DFT results

AlB2-type CrB2 in P6/mmm was studied in r2SCAN, where its average on-site force constant of Cr equals 199 N/m and its average on-site force constant of B equals 298 N/m.
MoNbMg₂O₆ in R3 was studied in r²SCAN+U, where its average on-site force constant of Mg equals 159 N/m, its average on-site force constant of Nb equals 457 N/m, its average on-site force constant of Mo equals 363 N/m and its average on-site force constant of O equals 207 N/m.
Ga₂Li₂GeS₆ in Fdd2 was studied in r2SCAN, where its average on-site force constant of Li equals 20 N/m, its average on-site force constant of Ga equals 201 N/m, its average on-site force constant of Ge equals 267 N/m and its average on-site force constant of S equals 145 N/m.
Within r2SCAN, WSnCaO₆ in P-31c is found to have an average on-site force constant of Ca of 96 N/m, an average on-site force constant of Sn of 436 N/m, an average on-site force constant of W of 583 N/m and an average on-site force constant of O of 226 N/m.
Within r²SCAN+rVV10, C₄H₄Li₂O₆ in Cc is found to have an average on-site force constant of Li of 76 N/m, an average on-site force constant of H of 228 N/m, an average on-site force constant of C of 832 N/m and an average on-site force constant of O of 448 N/m.
ZnGdPO in R-3m was studied in r2SCAN, where its average on-site force constant of Gd equals 181 N/m, its average on-site force constant of Zn equals 100 N/m, its average on-site force constant of P equals 154 N/m and its average on-site force constant of O equals 141 N/m.
C₃H₄KN₇O in P2₁ was studied in r²SCAN+rVV10, where its average on-site force constant of K equals 45 N/m, its average on-site force constant of C equals 853 N/m, its average on-site force constant of O equals 534 N/m, its average on-site force constant of N equals 630 N/m and its average on-site force constant of H equals 240 N/m.
ZnAl2S4 in I-4 was studied in r2SCAN, where its average on-site force constant of Zn equals 107 N/m, its average on-site force constant of Al equals 211 N/m and its average on-site force constant of S equals 162 N/m.
Within r²SCAN+rVV10, C₁₀H₁₂O₁₄Y₂ in P-1 is found to have an average on-site force constant of Y of 238 N/m, an average on-site force constant of H of 237 N/m, an average on-site force constant of C of 857 N/m and an average on-site force constant of O of 444 N/m.
NbSbF₁₀ in P-1 was studied in r²SCAN+rVV10, where its average on-site force constant of Nb equals 757 N/m, its average on-site force constant of Sb equals 810 N/m and its average on-site force constant of F equals 178 N/m.
Y₂Ca₃Si₃O₁₂ in Ia-3d was studied in r2SCAN, where its average on-site force constant of Ca equals 115 N/m, its average on-site force constant of Y equals 287 N/m, its average on-site force constant of Si equals 676 N/m and its average on-site force constant of O equals 264 N/m.
Within r2SCAN, Be2Si2As3P in C2 is found to have an average on-site force constant of Be of 136 N/m, an average on-site force constant of Si of 235 N/m, an average on-site force constant of As of 202 N/m and an average on-site force constant of P of 213 N/m.
Within r2SCAN, Ba₁₂Cl₅F₁₉ in P-62m is found to have an average on-site force constant of Ba of 111 N/m, an average on-site force constant of Cl of 40 N/m and an average on-site force constant of F of 58 N/m.
ZnMoO4 in P-1 was studied in r2SCAN, where its average on-site force constant of Zn equals 139 N/m, its average on-site force constant of Mo equals 960 N/m and its average on-site force constant of O equals 262 N/m.
Within r²SCAN+U, Pt₂Mn₂O₇ in Fd-3m is found to have an average on-site force constant of Mn of 124 N/m, an average on-site force constant of Pt of 738 N/m and an average on-site force constant of O of 244 N/m.
Within r2SCAN, GaDy₃S₆ in Cmc2₁ is found to have an average on-site force constant of Dy of 133 N/m, an average on-site force constant of Ga of 182 N/m and an average on-site force constant of S of 124 N/m.